Computed values

monoclinic Hg6S2SeTe3 (C2/m), at the lattice parameters of Pb6S2SeTe3 | r²SCAN | mean distance to the nearest neighbour: 2.888 Å | mean distance from the Hg site to its 6 nearest neighbours: 3.147 Å
tetragonal Na2S4SnZn (I-42m) | r²SCANh | computed band gap: 2.51 eV [observed: Na2S4SnZn (tetragonal, I-4): band gap 3.1 eV]
ZnCd4S4Se (P1), -0.5% uniaxial strain along [010] | PBEsol | volume: 24.2 Å³/atom
rhombohedral Cd3PbS3Se (R3m), at 6 GPa | PET-OMAD-S (machine-learned potential) | volume: 25.1 Å³/atom
In3AsS3 (Cm), -1.5% biaxial strain in the (010) plane | HSE06 | volume: 27.7 Å³/atom
trigonal Cu2N2Ti (P-3m1) | SevenNet-0 (machine-learned potential) | formation energy: -0.37 eV/atom
tetragonal CuMg2Zr (I4/mmm) | PBEsol | density of states within about 0.2 eV of the Fermi level: 0.484 states/eV per atom
orthorhombic NiTa (Pmma) | PBEsol | volume: 13.8 Å³/atom